Task: estimate the r²SCAN result for a neutral Ti monovacancy (VTi) in cubic Ti2MoCu (space group Fm-3m, cubic) (supercell of 32 atoms).
Answer: mean outward shift of the defect site's first shell of neighbours -0.050 Å and largest shift of a host atom 0.109 Å

Task: estimate the HSE result for ScRe2 (space group P63/mmc) (remark: doubtful: it includes the strain energy of another functional's geometry).
Answer: formation energy -0.40 eV per atom

Task: estimate the GGA-PBEsol result for a neutral Nb vacancy in YNbNi2Sn2 (space group R3m) (24-atom cell, from the pure elements).
Answer: formation energy 3.29 eV

Q: What does LAK give for beta-ZnP2 (space group P21/c) (remark: doubtful: it includes the strain energy of another functional's geometry)?
A: The formation energy is -0.37 eV per atom.
Measurements on ZnP2 (phase not stated) find a formation enthalpy of -24.3 kcal/mol, or -0.351 eV/atom (298 K).

Q: What does GGA-PBEsol give for cubic AgAuPdSn (space group F-43m, cubic) (remark: without LO-TO splitting)?
A: The highest zone-center phonon is 144 cm⁻¹.

Q: What does r2SCAN+rVV10 give for a neutral Mg vacancy (next to 3 Ni and 5 Rh) in Mg4Rh3Ni (space group R-3m) (32-atom cell, from the pure elements)?
A: The formation energy is 3.36 eV.

Q: What does r²SCAN give for Ga substituting for Ge in Ru4GeSi3 (space group P4/mmm) (1 in 4)?
A: The density of states within about 0.4 eV of the Fermi level is 0.161 states/eV per atom.

Task: estimate the HSE result for As on the P site (AsP) (site 2 of 2) in tetragonal RbNaMg2P2 (space group P4mm, tetragonal) (doped with 12.5% arsenic).
Answer: theoretical widest gap near the Fermi level 1.836 eV and theoretical gap between filled and empty levels 1.836 eV

Q: What does MACE-MPA-0 (machine-learned potential) give for N on the C site (NC) in Ti2AlC MAX phase (space group P6_3/mmc, hexagonal) (1 of 8 replaced)?
A: The substitution energy is -1.82 eV.

Task: estimate the GGA-PBEsol result for a neutral Cu interstitial (Cu(i)) in cubic ScCu6O8 (space group Fm-3m, cubic) (supercell of 60 atoms).
Answer: density of states within about 0.4 eV of the Fermi level 0.441 states/eV per atom

Task: estimate the GGA-PBEsol result for a B1 HoSb(110) slab (t_film = 4.3 Å).
Answer: electron affinity 4.12 eV

Task: estimate the r²SCAN result for Mn6CN2 (space group P-31m) (remark: doubtful).
Answer: bulk modulus 176 GPa

Task: estimate the HSE result for Mo on the vanadium site (Mo(V)) (site 2 of 3) in monoclinic Ba2V3O9 (space group P2_1, monoclinic) (1 of 6 replaced).
Answer: net spin moment of the cell 3 μB

Q: What does PET-OMAD-S (machine-learned potential) give for a neutral Cu-on-Au antisite in ZrAuCu4 (space group F-43m) (24-atom cell, from the pure elements)?
A: The formation energy is 1.02 eV.

Q: What does r²SCAN give for Nb substituting for Ti in SrTiSn3 (space group P63/mmc) (1 in 6)?
A: The density of states within about 0.4 eV of the Fermi level is 0.505 states/eV per atom.

Task: estimate the GGA-PBEsol result for a rhombohedral La2CoAlO6(11-20) slab (space group R-3, rhombohedral) (t_film = 10.7 Å).
Answer: surface energy 1.46 J/m²

Task: estimate the r²SCAN result for monoclinic Nb2MoAl12 (space group Cm, monoclinic).
Answer: mean distance from Mo to its 10 nearest neighbours 2.694 Å and mean distance from Nb to its 10 nearest neighbours 2.767 Å

Task: estimate the GGA-PBEsol result for the (10-10) surface of Cs2LaAgI6 (space group P-3m1) (21.7 Å film).
Answer: mean distance to the nearest neighbour 3.225 Å, distance between the film's outermost nuclei 19.52 Å and shortest distance between two atoms 2.919 Å

Task: estimate the HISS result for a cubic UB12(001) slab (space group Fm-3m, cubic) (t_film = 7.4 Å).
Answer: work function 5.43 eV
Experiment gives UB12 (Fm-3m) a work function of 2.89 eV (thermionic emission).

Q: What does HSE12s give for a neutral Pt monovacancy (VPt) in cubic HfFe4Pt (space group F-43m, cubic) (supercell of 24 atoms)?
A: The density of states within about 0.4 eV of the Fermi level is 0.386 states/eV per atom, the spin polarisation near the Fermi level is -19.63 % and the largest spin moment on one atom is 3.317 μB.

Q: What does HSE give for a tetragonal WNi3Zn2(110) slab (space group P4/mmm, tetragonal) (t_film = 11.3 Å)?
A: The work function is 4.43 eV.

Task: estimate the N12 result for a two-dimensional (2D) nanosheet of rhombohedral TiSe2 (space group R-3m, rhombohedral) (number of layers: 1) (remark: doubtful: it includes the strain energy of another functional's geometry).
Answer: formation energy -1.06 eV per atom

Task: estimate the SCAN result for Hf on the Ta site (HfTa) in wolframite-type ScTaO4 (space group P2/c, monoclinic) (1 of 4 replaced) (remark: doubtful: it includes the strain energy of another functional's geometry).
Answer: substitution energy 0.99 eV

Task: estimate the r²SCAN result for a hexagonal HfZrPd4In2(11-20) slab (space group P-6m2, hexagonal) (t_film = 8.9 Å).
Answer: work function 4.33 eV